Computed values

With r²SCAN+SOC, we obtain for SrCaSi4(100) (I-4m2) (10.8-Å-thick slab) (remark: doubtful: it includes the strain energy of another functional's geometry) a specific surface energy of 0.8 J/m2.
With DFT-PBEsol, we obtain for the (10-11) surface of Nb6Cu7 (R-3m) (12.6 Å film) a specific surface energy of 2.4 J/m2.
Calculations on Hf3TiAs4(11-20) (P3m1) (5.6-Å-thick slab) with SOGGA (remark: doubtful: it includes the strain energy of another functional's geometry) yield a specific surface energy of 1.8 J/m2.
With mBEEF, we obtain for the (100) surface of SrPd2P4 (I4/mmm) (6.9 Å film) (remark: doubtful: it includes the strain energy of another functional's geometry) a specific surface energy of 0.4 J/m2.
Calculations on WRh(100) (Pmma) (11.0-Å-thick slab) with rev-vdW-DF2 (remark: doubtful: it includes the strain energy of another functional's geometry) yield a specific surface energy of 2.9 J/m2.
Calculations on AgBSe2(110) (I-42d) (6.0-Å-thick slab) with DFT-PBEsol yield a specific surface energy of 0.3 J/m2.
With MS-B86bl, we obtain for Ca2RuGa3(10-10) (P63/mmc) (9.5-Å-thick slab) (remark: doubtful: it includes the strain energy of another functional's geometry) a specific surface energy of 0.8 J/m2.
With SG4, we obtain for the (001) surface of MgY2 (Cmcm) (13.5 Å film) (remark: doubtful: it includes the strain energy of another functional's geometry) a specific surface energy of 1.1 J/m2.
Calculations on the (0001) surface of TaIr3 (R-3m) (11.1 Å film) with DFT (LDA) (remark: doubtful: it includes the strain energy of another functional's geometry) yield a specific surface energy of 3.5 J/m2.
With DFT-r2SCAN, we obtain for NbFeNi2(100) (I4/mmm) (9.0-Å-thick slab) (remark: doubtful: it includes the strain energy of another functional's geometry) a specific surface energy of 2.5 J/m2.
Calculations on La2CoAg(010) (P21/m) (11.1-Å-thick slab) with DFT-PBEsol yield a specific surface energy of 0.9 J/m2.
With DFT-r2SCAN, we obtain for Ag2SnTe3(010) (Fdd2) (20.3-Å-thick slab) (remark: doubtful: it includes the strain energy of another functional's geometry) a specific surface energy of 0.3 J/m2.
Calculations on the (11-20) surface of delta-Al3Ni2 (P-3m1) (6.0 Å film) with DFT-HSE06 (remark: doubtful: it includes the strain energy of another functional's geometry) yield a specific surface energy of 1.9 J/m2.
With PET-MAD-S 1.6 (machine-learned potential), we obtain for Rb3LuF6(010) (C2/m) (9.9-Å-thick slab) a specific surface energy of 0.4 J/m2.
With DFT-r2SCAN, we obtain for Zr2AuB2(110) (Cmmm) (9.1-Å-thick slab) a specific surface energy of 2.6 J/m2.
With r²SCAN+rVV10, we obtain for Sc2NiIn2Sn4(100) (Cmmm) (8.5-Å-thick slab) a specific surface energy of 1.1 J/m2.